DFT results

| compound | symmetry | system | functional | nearest-neighbour Fe–S distance, charge state -3 [Å] | iron displacement from the lattice site in the -3 charge state [Å] |
|---|---|---|---|---|---|
| 3R-MoS2 | R3m | Fe on Mo's site | DD-RSH-CAM | 2.41 | 0.01 |